Simulation summary

Within HSE, a substitutional Fe impurity at the Mg site in MgO (charge -1, spin 3/2, about D2h symmetry, nucleus: Mg with 6 O at 2.00 to 2.11 Å, 4.22 Å from the atom with the most spin, mean of 4 alike) (remark: the isotropic part lacks core polarization) is found to have an isotropic ²⁵Mg hyperfine coupling a of -0.74 MHz and an axial ²⁵Mg hyperfine coupling b (A∥ = a + 2b) of -0.10 MHz.